Crystal & Symmetry & System & Method & Remark & Result \\
\hline
Nb$_2$CSe$_2$ & #164 & 2D form, 2L & GAM & - & WF 4.9 eV \\
Mg$_2$AuSn(110) slab & #123 & 6.9 Å thick film & r²SCAN & - & WF 4.1 eV \\
Sr$_2$PdZn(11-20) slab & #160 & 8.8 Å thick film & r²SCAN+SOC & - & density of states within about 0.2 eV of the Fermi energy 0.533 states/eV per atom \\
NiPS & #29 & - & optB86b-vdW & - & density of states within about 0.4 eV of the Fermi energy 0.577 states/eV per atom \\
ordered In$_{0.5}$Al$_{0.5}$P$_{0.25}$Sb$_{0.25}$As$_{0.5}$ & #35 & - & r²SCAN & - & hole effective mass m$_h$* harmonically averaged over directions 0.170 m_0; Hill-averaged shear modulus G$_H$ 34.31 GPa; modulus of elasticity (Hill average) 87.35 GPa; formation energy referenced to the Cmm2 phases of In$_2$Al$_2$PAs$_3$ and In$_2$Al$_2$PSb$_3$ 19.41 meV/atom; Poisson's ratio from the Hill-averaged bulk and shear moduli 0.273; empirically predicted hardness H$_V$ 5.181 GPa \\
Fe$_3$Co$_5$(11-20) slab & #156 & 3.7 Å thick film & PBEsol & - & WF 4.3 eV \\
R-Nb$_2$O$_5$ & - & Se substituting for O (Se$_{\mathrm{O}}$) (next to 3 Nb), 1-in-30 replacement & LDA & doubtful: it includes the strain energy of another functional's geometry & energy of substitution 5.1 eV \\
HfPdSi & #157 & neutral Si monovacancy (V$_{\mathrm{Si}}$) (next to 3 Hf and 6 Pd), 27-atom supercell, referenced to the pure elements & BEEF-vdW & doubtful: it includes the strain energy of another functional's geometry & formation energy E$_f$ 1.4 eV \\
Y2Ir6AlB3 & P-6m2 & - & rSCAN & doubtful: it includes the strain energy of another functional's geometry & E$_f$ -0.7 eV/atom \\
CsTiTe$_2$ & #15 & - & r²SCAN+D3(BJ) & - & magnetization M 0.2 Bohr magnetons per atom \\
Li2BaGeO4 & I-42m & (100) surface, 8.1 Å film & SevenNet-0 (machine-learned potential) & - & surface energy per unit area 0.8 J m⁻² \\
Ni$_2$AgAl$_3$(110) slab & #123 & 6.1 Å thick film & LDA & - & calculated bandgap energy 0.0 eV \\
TaMoSe$_4$ & #51 & 2D form, 4L & rVV10 & - & density of states within about 0.2 eV of the Fermi energy 0.611 states/eV per atom \\
La$_2$GeI$_2$ & #164 & 2D form, 3L & LDA & - & ionization potential (IP) 5.1 eV \\
MgSc3Au2 & P4/mmm & - & LDA & - & density of states within about 0.2 eV of the Fermi energy 1.029 states/eV per atom \\
TaGeTe4 & Cmc21 & sheet, 1 layer & HSE06+D3(BJ) & - & calculated bandgap energy 0.0 eV \\